Computed values

Nb12In3Ga in Pmmm | DFT-r2SCAN | free-carrier plasma energy without interband screening: 3.18 eV | unscreened plasma energy (minimum over polarisation directions): 3.06 eV | energy of the lowest plasmon mode: 18.88 eV | −ε1/ε2 at 633 nm: 0.13 | opaque-surface solar absorptance α_sol: 37 % | visible light transmittance of a 10 nm film: 19 %
Mn-Ag-Zn compound MnAg₂Zn₄ in Cmmm | DFT-r2SCAN | free-carrier plasma energy without interband screening: 7.04 eV | unscreened plasma energy (minimum over polarisation directions): 6.98 eV | energy of the lowest plasmon mode: 10.96 eV | −ε1/ε2 at 633 nm: 0.47 | opaque-surface solar absorptance α_sol: 27 % | visible light transmittance of a 10 nm film: 20 %
Sc-Zn-Al compound Sc₃Zn₂Al in Cmmm | DFT-r2SCAN | free-carrier plasma energy without interband screening: 3.62 eV | unscreened plasma energy (minimum over polarisation directions): 3.37 eV | energy of the lowest plasmon mode: 13.76 eV | −ε1/ε2 at 633 nm: 0.01 | opaque-surface solar absorptance α_sol: 47 % | visible light transmittance of a 10 nm film: 24 %
BaMg4AgZn2 in R-3m | DFT-r2SCAN | free-carrier plasma energy without interband screening: 4.81 eV | unscreened plasma energy (minimum over polarisation directions): 2.41 eV | energy of the lowest plasmon mode: 9.48 eV | −ε1/ε2 at 633 nm: 0.50 | opaque-surface solar absorptance α_sol: 28 % | visible light transmittance of a 10 nm film: 21 %
Pr-Pt-Sn compound PrPtSn in Pnma | DFT-r2SCAN | free-carrier plasma energy without interband screening: 3.42 eV | unscreened plasma energy (minimum over polarisation directions): 2.83 eV | energy of the lowest plasmon mode: 13.46 eV | opaque-surface solar absorptance α_sol: 49 % | visible light transmittance of a 10 nm film: 35 % | spectral width of the hyperbolic regime: 0.00 eV
Y-Mg-Ru-Ag compound Y₄MgRu₂Ag in R3̄m | DFT-r2SCAN | free-carrier plasma energy without interband screening: 4.21 eV | unscreened plasma energy (minimum over polarisation directions): 4.08 eV | energy of the lowest plasmon mode: 10.06 eV | opaque-surface solar absorptance α_sol: 45 % | visible light transmittance of a 10 nm film: 28 % | spectral width of the hyperbolic regime: 0.00 eV
CaAg7Zn5 in Imm2 | DFT-r2SCAN | free-carrier plasma energy without interband screening: 6.14 eV | unscreened plasma energy (minimum over polarisation directions): 5.94 eV | energy of the lowest plasmon mode: 7.80 eV | −ε1/ε2 at 633 nm: 1.7 | opaque-surface solar absorptance α_sol: 19 % | visible light transmittance of a 10 nm film: 30 %
zirconium sulfide (Zr₂S₃) in P3̄1c | DFT-r2SCAN | free-carrier plasma energy without interband screening: 2.85 eV | unscreened plasma energy (minimum over polarisation directions): 1.48 eV | energy of the lowest plasmon mode: 19.68 eV | −ε1/ε2 at 633 nm: 0.25 | opaque-surface solar absorptance α_sol: 59 % | visible light transmittance of a 10 nm film: 72 %